Computed values

Li4Br3Cl (Pm-3m) was studied in PET-OMAD-S (machine-learned potential), where its E_mix (ref. LiCl and LiBr, both Fm-3m) equals 10.84 meV/atom.